Computed values

single Ti adatom on the W(211) surface by GGA-PBEsol → distance to the nearest W atom (at the easiest hop's saddle) 2.47 Å, height above the clean surface's outermost atom (at the easiest hop's saddle) 1.21 Å, Bader charge (at the easiest hop's saddle) 0.82 e, magnitude of its Hirshfeld spin moment (at the easiest hop's saddle) 0.00 μB
a single Ta adatom on bare WC(0001), ending in W by r²SCAN+rVV10 → distance to the nearest W atom (at its lowest site) 2.60 Å, height above the clean surface's outermost atom (at its lowest site) 1.96 Å, Bader charge (at its lowest site) 0.34 e, magnitude of its Hirshfeld spin moment (at its lowest site) 0.00 μB
Mo on Ru(0001)-supported pseudomorphic bilayer W (one adatom) by r²SCAN+rVV10 (remark: probably depends on the cell's size; the added element's arrangement is assumed) → distance to the nearest W atom (at its lowest site) 2.42 Å, height above the clean surface's outermost atom (at its lowest site) 1.85 Å, Bader charge (at its lowest site) 0.01 e, magnitude of its Hirshfeld spin moment (at its lowest site) 0.00 μB